trigonal LiInP in P-3m1, (01-12) slab | r²SCAN | surface energy σ 0.59 J/m2
hexagonal Sc3BeB5 in P-62m | r2SCAN+rVV10 | ρ 3.46 g/cm^3 | signed distance to the hull of all other phases (positive above) 60 meV atom⁻¹ | cohesive energy 6.06 eV per atom | Fermi-level density of states 0.28 per eV per atom
orthorhombic Cd2SbAs in Pca21, temperature: 600, bands: hse06, carriers: electrons, doping: 19 | strained cells' stresses (r2SCAN+rVV10) | longitudinal modulus used as AMSET input 87 GPa
NaMoSbO4F2 in P-421m | r²SCAN | high-frequency dielectric constant ε∞ (r2SCAN) 3.93
PbPtS in P213, temperature: 300 | r2SCAN+rVV10 | maximum directional lattice thermal conductivity at 300 K from the Boltzmann transport equation with r2SCAN 9.85 W m-1 K-1 | mean κ_lat at 300 K with no phonon–isotope scattering (r2SCAN phonon BTE) 9.96 W m-1 K-1 | 4-phonon to total scattering rate ratio for heat-carrying modes (phonon BTE, r2SCAN, 300 K) 10.0 % | MFP below which phonons contribute 50% of κ_lat at 300 K (r²SCAN, BTE) 118.2 nm | a-axis lattice thermal conductivity at 300 K (r2SCAN, phonon BTE) 9.85 W m-1 K-1 | component of the lattice thermal conductivity tensor along b at 300 K (DFT-r2SCAN, BTE) 9.85 W m-1 K-1
tetragonal Li2Mn2GeAs in P4mm | r²SCAN | maximum on-site magnetic moment 3.65 Bohr magnetons | saturation magnetic polarisation Js 0.00 T | unsigned degree of spin polarisation at EF 0.00 % | energy advantage of parallel spin alignment over the best alternative arrangement -248 meV per magnetic atom
Cu2O in Fd-3m | r2SCAN+U | net spin moment 0.00 μB per atom
orthorhombic Er5Hg2Te2 in Cmce, (100) slab | r2SCAN+rVV10 | surface energy σ 0.65 J/m2
ScZrSe2 in P-6m2 | PBEsol | net spin moment 0.00 μB per atom
CaPtO3 in Cmcm, temperature: 300 | HSE06 | largest principal value of the lattice thermal conductivity tensor at 300 K (HSE06, phonon BTE) 46.45 W m-1 K-1 | isotopically pure mean κL at 300 K (HSE06, BTE) 27.09 W m-1 K-1 | Γ_4ph/Γ_total of heat-carrying modes (300 K, BTE, HSE06) 4.8 % | phonon mean free path at which the normalized cumulative κL reaches 0.5 (BTE with HSE06, T = 300 K) 46.2 nm | lattice thermal conductivity along the a axis at 300 K from the Boltzmann transport equation with HSE06 46.45 W m-1 K-1 | phononic thermal conductivity κph parallel to the crystallographic b axis at 300 K from the BTE at the HSE06 level 11.57 W m-1 K-1
Cs2LiAs7 in R3m | r2SCAN+rVV10 | V/N 31.0 Å³/atom
tetragonal scandium nickel borocarbide in P4/mmm, (211) slab, spin-unpolarized | r²SCAN | vacuum work function 4.22 eV
tetragonal Zn10PbSn in I41/amd, (100) slab | r²SCAN | vacuum work function 4.03 eV
Be19CrO20 in P-4m2 | r2SCAN+U, with PBEsol+U's ε∞ | static εr 7.3
tetragonal Nb2MoSe in P42/nbc | r²SCAN | incompressibility 195 GPa
tetragonal Mg6Pd3Sn in P4/mmm | PBEsol | ΔEf -0.45 eV per atom